Computed values

An O atom (neighbours Ga at 1.90 Å (which has 4 O), Ga at 1.96 Å (3 O), Ga at 1.99 Å (4 O); 2.03 Å from the defect) at an O vacancy (charge 0; the missing O was bonded to 2 Ga and 1 Zn; nearest metals Ga at 1.7 Å, Ga at 1.8 Å, Zn at 1.9 Å, Zn at 2.9 Å and Zn at 3.6 Å) in amorphous InGaZnO4 of low density (5.24 g/cm³) (1 eV broadening, energy scale calibrated to ZnO's measured peak) was studied in r2SCAN with half a core hole (remark: not checked against measurements; a learned potential made the glass), where its σ_peak (O K-edge absorption, 1st of 4 peaks) equals 1.24 Mb, its maximum cross-section σ_max of O K-edge absorption peak 2 of 4 equals 1.10 Mb, its O K-edge XANES intensity at the top of peak 3 of 4 (as a cross section) equals 0.44 Mb and its σ_peak (O K-edge, peak 4 of 4) equals 0.48 Mb.